- LaZn2As2 in P-3m1, trigonal: phonons alone in PBEsol, at 300 K mean free path of electrons at 300 K 4.4 nm
- delafossite CuGaO2: an optimally tuned hybrid (PBE-based, with a spin-orbit correction) calculated excess of the least direct gap over the band gap, by the optimally tuned hybrid 1.35 eV
- LaIr2Si2N in I4/mmm, tetragonal: r2SCAN volume 16.0 Å³ per atom
- LaNi2Al4Si in Immm, orthorhombic: PBEsol volume 16.3 Å³ per atom
- Li2AgBi in Fm-3m, cubic: r2SCAN, from the optical spectrum plasma energy of the free electrons 4.60 eV
- YSb4Te3 in Pm-3m, cubic: PBE net magnetic moment 0.00 μB per atom
- Pb(NO3)F in Imm2: r2SCAN calculated least direct gap 4.12 eV
- Ba3B6O11F2 in P21: r2SCAN net magnetic moment 0.00 μB per atom
- Cs7S4I8 in C222, orthorhombic: r2SCAN+rVV10 density 4.11 g/cm³, energy above competing phases 33 meV/atom, cohesive energy 2.85 eV/atom, states at Fermi level 0.00 per eV per atom
- NaBSe3 in Cc: r2SCAN+rVV10 net magnetic moment 0.00 μB per atom
- AuCrSeS in R3m, rhombohedral: r2SCAN density 7.18 g/cm³, cohesive energy 3.75 eV/atom
- ScAlMoO6 in P321, trigonal: r2SCAN+U shear modulus 91 GPa, Young's modulus 236 GPa